When a silicon-on-hafnium antisite defect complexed with a fluorine-on-oxygen substitution in hafnium orthosilicate (HfSiO₄) (I4₁/amd) (q = -1, point group C1) is calculated with PBEsol at r2SCAN's lattice, the F-Si bond distance at the defect site is 1.628 Å. We ran r2SCAN+rVV10 on an F atom (bonded to Si of the surface) of reacted CF (split into C (on Si) and F (on Si)) on pristine CoSi₂(111) terminated by a complete Si–Co–Si triple layer (areal coverage of 0.91 per square nanometer) (remark: other products may be lower) and found that its distance from adsorbate F to the bonded surface Si atom is 1.60 Å and its vertical position with respect to the top non-H surface atom prior to adsorption is 1.9 Å. When an F atom (bonded to Si; one of 2 alike) of intact adsorbed SiF4 on pristine α-Al₂O₃(0001) (areal coverage of 0.73 per square nanometer) is calculated with r2SCAN+rVV10 (remark: partly dissociated, with a bond stretched by over 18%; a bond of the surface opens), the fluorine–silicon bond length is 1.57 Å and the vertical position with respect to the top non-H surface atom prior to adsorption is 2.8 Å. When a surface F atom (bonded to Si; level with the surface's top heavy atom; one of 7 alike) of α-quartz SiO2(0001) with 9.7 F per nm² is calculated with r2SCAN+rVV10, the fluorine–silicon bond length is 1.56 Å. We ran HSE06 at r2SCAN's lattice on interstitial fluorine complexed with a bismuth substitutional in elemental silicon (Si) (C3v-symmetric defect, net charge 0) and found that its F-Si bond distance at the defect in the 64-site cell with one k-point is 1.718 Å. When an F atom (bonded to Si of the surface; one of 2 alike) of reacted XeF2 (split into Xe (on Ni) and 2 × F (on Si)) on clean NiSi(010) slab (Miller indices referred to the Pnma cell with b shortest) (areal coverage of 0.89 per square nanometer) is calculated with r2SCAN+rVV10 (remark: the thin slab distorts; the surface is metastable, as it has a lower form; other products may be lower), the distance from adsorbate F to the bonded surface Si atom is 1.61 Å and the vertical position with respect to the top non-H surface atom prior to adsorption is 1.5 Å. When a phosphorus-on-carbon substitution complexed with a fluorine-on-carbon substitution in 4H-carborundum (polytype 4H, defect charge +1, local symmetry C1) is calculated with HSE06 at r2SCAN's lattice, the F-Si bond distance at the defect site is 1.630 Å. When an F atom (in F3Si; bonded to Si, and to Ru of the surface) of reacted SiF4 (split into F3Si (on Ru) and F (on Al and Ru)) on clean (110)-oriented RuAl surface (areal coverage of 1.00 per square nanometer) is calculated with r2SCAN+rVV10 (remark: other products may be lower), the fluorine–silicon bond length is 1.66 Å, the distance from adsorbate F to the bonded surface Ru atom is 2.39 Å and the vertical position with respect to the top non-H surface atom prior to adsorption is 2.4 Å. When an F atom (in F3Si; bonded to Si; one of 3 alike) of reacted SiF4 (split into F3Si (on O) and F (on Mo)) on Mo(110)-(2×1) with 0.5 ML of O in threefold hollow sites (areal coverage of 0.89 per square nanometer) is calculated with r2SCAN+rVV10 (remark: other products may be lower), the fluorine–silicon bond length is 1.56 Å and the vertical position with respect to the top non-H surface atom prior to adsorption is 2.2 Å. We ran r2SCAN+rVV10 on an F atom (bonded to Si of the surface) of reacted SiF4 (split into F3Si (on N) and F (on Si)) on a-Si₃N₄ with 4.3 NH₂/nm² and 4.3 NH/nm² (areal coverage of 0.86 per square nanometer) (remark: one small patch, and a learned potential made the glass; the surface is metastable, as it has a lower form; other products may be lower) and found that its distance from adsorbate F to the bonded surface Si atom is 1.62 Å and its vertical position with respect to the top non-H surface atom prior to adsorption is -0.7 Å. When an F atom (bonded to Si; one of 2 alike) of intact adsorbed SiF2 on bare Ir(111) (coverage 0.98 per nm²) is calculated with r2SCAN+rVV10, the fluorine–silicon bond length is 1.59 Å and the vertical position with respect to the top non-H surface atom prior to adsorption is 3.0 Å. When interstitial fluorine in zinc-blende SiGe (C_3v configuration, -1 charge state, in the ordered alloy) is calculated with r²SCAN (remark: the cell may be too small; may depend on the cell's size and k-points), the F-Si bond distance at the defect site is 1.847 Å and the net spin magnetic moment is 0 μ_B. We ran r2SCAN+rVV10 on an F atom (bonded to Si, and to Al of the surface) of intact adsorbed SiMe3F on clean (110)-oriented NiAl surface (areal coverage of 1.08 per square nanometer) and found that its fluorine–silicon bond length is 1.67 Å, its distance from adsorbate F to the bonded surface Al atom is 2.07 Å and its vertical position with respect to the top non-H surface atom prior to adsorption is 2.2 Å. We ran r2SCAN+rVV10 on an F atom (bonded to Si, and to Zn of the surface) of intact adsorbed SiF4 on bare a-InGaZnO₄ (areal coverage of 0.86 per square nanometer) (remark: one small patch, and a learned potential made the glass) and found that its fluorine–silicon bond length is 1.73 Å, its distance from adsorbate F to the bonded surface Zn atom is 1.99 Å and its vertical position with respect to the top non-H surface atom prior to adsorption is 0.2 Å.